DFT results

optB88-vdW//rev-vdW-DF2 run on splitting of CH2NH2* into CH2* + NH2* on the mixed silicon/titanium-terminated Ti5Si3(0001) surface (remark: not checked against measurements; the program warned about an electronic state) finished: ΔE_r (each adsorbed species calculated separately) = -0.79 eV
RPBE//rev-vdW-DF2 run on surface reaction AlH(CH3)2Cl(ads) + RuCl(CO)3(ads) → Ru(CH3)Cl(CO)3(ads) + AlH(CH3)Cl(ads) on Al/Ru-terminated RuAl(110) (remark: this method puts whole depositions too far uphill) finished: ΔE_r (each adsorbed species calculated separately) = -0.85 eV